DFT results

| Compound | Symmetry | Case | Method | Largest spin moment on one atom [μB] | Uniaxial stress, positive in tension [GPa] |
|---|---|---|---|---|---|
| Mn2CoSi3 | #65 | under uniaxial strain of +4.5% in the [100] direction | DFT-r2SCAN | 2.261 | 10.31 |